Computed values

Within PBEsol+SOC, rhombohedral Fe$_{6}$Co in R$\bar{3}$m is found to have a net magnetization of 2.24 μB/atom.

Within HSE, orthorhombic TiTaVNbO$_{8}$ in Pmm2 is found to have a net magnetization of 0.25 μB/atom.

Within HSE12s, monoclinic Co$_{2}$Pt$_{2}$Ni$_{3}$(100) surface in C2/m (12.0 Å thick film) (remark: doubtful: the run may have ended in a false, metastable or unconverged electronic or spin state) is found to have a net magnetization of 1.16 μB/atom.

tetragonal RhNi(100) surface in I4$_{1}$/amd (5.4 Å thick film) was studied in r²SCAN (remark: doubtful), where its net magnetization equals 0.84 μB/atom.